K2TaNbO6 (space group P4/mmm, #123), neutral V_O defect (next to 2 Ta), 30-atom simulation cell by DFT-LDA (remark: doubtful) → net magnetic moment of the simulation cell (spin only) 0.269 μB, largest single-site spin moment (m_max) 0.028 μB
ZrSiC2 (space group R3m, #160), neutral V_Si defect, 28-atom simulation cell by DFT-LDA (remark: doubtful) → net magnetic moment of the simulation cell (spin only) 0.200 μB, largest single-site spin moment (m_max) 0.031 μB
LiCrPBr (space group P3m1, #156), Se_Br defect, sublattice concentration 1/9 by DFT (PBEsol) → net magnetic moment of the simulation cell (spin only) 26 μB, largest single-site spin moment (m_max) 2.904 μB
Mg3CdZn2O6 (space group P3m1, #156), N_O defect (site 2 of 6), 16.7% N doping by DFT (PBE) (remark: doubtful: the moment doesn't fit the electron count, so bands are partly filled on this k-mesh) → net magnetic moment of the simulation cell (spin only) 0.780 μB, largest single-site spin moment (m_max) 0.454 μB
CdCr2Se4 (space group I41/amd, #141), P_Se defect, sublattice concentration 1/16 by DFT (PBEsol) → net magnetic moment of the simulation cell (spin only) 23 μB, largest single-site spin moment (m_max) 2.927 μB
W3MoS4Se4 (space group Pmm2, #25), neutral W_S defect (next to 1 Mo and 2 W), 24-atom simulation cell by DFT-LDA → net magnetic moment of the simulation cell (spin only) 2 μB, largest single-site spin moment (m_max) 1.392 μB
Mg2SnGeO6 (space group R3, #146), B_Sn defect, sublattice concentration 1/4 by DFT (PBEsol) → net magnetic moment of the simulation cell (spin only) 1 μB, largest single-site spin moment (m_max) 0.291 μB
otavite (CdCO3) (space group R-3c), B substituting for C, 12.5% B by PBE+D3(BJ) (remark: doubtful) → net magnetic moment of the simulation cell (spin only) 1 μB
Sc3AlN4 (space group I4/mmm), C substituting for N (next to 1 Al and 5 Sc), 1 in 16 by WC (remark: doubtful) → net magnetic moment of the simulation cell (spin only) 0.466 μB, largest single-site spin moment (m_max) 0.209 μB
ordered Ga0.5Al0.5As (space group Cm, #8), neutral V_Al defect (site 1 of 3), 36-atom simulation cell by DFT (PBEsol) (remark: doubtful) → net magnetic moment of the simulation cell (spin only) 0.156 μB, largest single-site spin moment (m_max) 0.020 μB
chalcopyrite BeSiAs2 (space group I-42d, #122), neutral V_As defect, 32-atom simulation cell by r2SCAN meta-GGA → net magnetic moment of the simulation cell (spin only) 0.999 μB, largest single-site spin moment (m_max) 0.136 μB
CoFe (space group R-3m, #166), neutral V_Fe defect, 32-atom simulation cell by DFT (PBE) (remark: doubtful) → net magnetic moment of the simulation cell (spin only) 65.29 μB